Formula, Symmetry, Functional, Superconducting transition temperature from anisotropic Eliashberg theory [K]
hexagonal Nb₂CN, P6₃/mmc, anisotropic Eliashberg theory in PBEsol, 7.0
D019 LaAl₃, -, anisotropic Eliashberg theory in PBEsol, 0.0
rhombohedral KSn₂Sb₂, R3̄m, anisotropic Eliashberg theory in PBEsol, 2.6
LiRhBeAl, F-43m, anisotropic Eliashberg theory in PBEsol, 1.4